| Formula | Space group | Method | Stabilisation energy of the polar phase relative to the non-polar reference [meV atom⁻¹] | Polarization switching barrier [meV atom⁻¹] |
|---|---|---|---|---|
| kyawthuite (BiSbO4) | C2/c | r2SCAN, an upper bound | 0.0 | 0.0 |
| Bi2Y2O7 | P2_1, no. 4 | r2SCAN, an upper bound | 74.5 | 74.5 |
| BiCsO2 | C2/c, no. 15 | r2SCAN, an upper bound | 0.0 | 0.0 |